Calculated properties

Task: estimate the SevenNet-0 (machine-learned potential) result for cubic Ag1 Mg1 Pd1 Zr1 (space group F-43m, No. 216).
Answer: bulk modulus 109 GPa